First-principles data

Task: estimate the HSE06 hybrid DFT result for MnIr3O8 (R-3m).
Answer: computed bandgap energy 0.00 eV

Q: What does r2SCAN meta-GGA give for Hf₂FeIr₃ (Cmmm)?
A: The compression modulus is 226 GPa.

Q: What does PET-OMat-S (machine-learned potential) give for NaHg₂GaS₄ (P1)?
A: The compression modulus is 42 GPa.

Task: estimate the TASK result for Sr₃SnS₄ (Pm3̄m).
Answer: electron effective mass m* 0.14 m_e

Q: What does rMS-RPBEl give for MnPtPd₂ (P4/mmm) (on the lattice of MnPtNi2)?
A: The density of electronic states g(E) within roughly 0.2 eV on either side of the Fermi level is 0.784 states/eV per atom, the ⟨vF⟩ is 3.988 10⁵ m/s, the spin polarisation of the electronic states near the Fermi level is 28.09 % and the largest atomic spin magnetic moment is 3.601 μ_B.

Q: What does PET-MAD-S 1.6 (machine-learned potential) give for HfTi₃Si₂Ge₂ (Pm) (+1% uniaxial strain along [001])?
A: The E_strain is 0.796 meV/atom and the uniaxial stress (tension positive) is 1.595 GPa.

Task: estimate the r2SCAN meta-GGA result for Re5Ag3 (Cmm2).
Answer: formation energy per atom 0.46 eV atom⁻¹

Q: What does DFT (PBEsol) give for Li2PbGeS3Se (Cmm2) (Cm order with 44% unlike pairs) (remark: doubtful: it relaxed to a cell whose proportions differ from the given one's by over 8%)?
A: The volume per atom is 21.1 Å3/atom.

Q: What does M08-SO give for Ba₂HgAs₂ (Cmc2₁) (-2.4% biaxial strain in the (001) plane)?
A: The computed bandgap energy is 1.79 eV.

Q: What does r2SCAN meta-GGA give for Pt₂CoRu₅Al₈ (I4/mmm) (-1% biaxial strain in the (100) plane)?
A: The density of electronic states g(E) within roughly 0.4 eV on either side of the Fermi level is 0.446 states/eV per atom, the E_strain is 3.796 meV/atom and the direction-averaged in-plane stress σip (positive for tension) is -4.604 GPa.

Q: What does B3LYP give for KAsSe3 (Immm)?
A: The computed Eg^dir is 1.470 eV.

Task: estimate the HSE06 hybrid DFT result for K₂SF₂Cl₄ (I4/mmm) (on the lattice of K2SeF2Cl4).
Answer: computed bandgap energy 2.88 eV

Q: What does r2SCAN0 give for CsScS₂ (R3̄m)?
A: The computed Eg^dir is 4.458 eV.

Task: estimate the r2SCAN+D3(BJ) result for Pt₅SSe₄Te₅ (P3m1).
Answer: density of electronic states g(E) within roughly 0.4 eV on either side of the Fermi level 0.341 states/eV per atom

Q: What does BEEF-vdW give for Cd₄Hf₃SnO₁₂ (P1̄) (-1.5% uniaxial strain along [001])?
A: The computed Eg^dir is 2.337 eV.

Q: What does r2SCAN meta-GGA give for YTiNbIr2 (I-4m2)?
A: The volume per atom is 19.8 Å3/atom.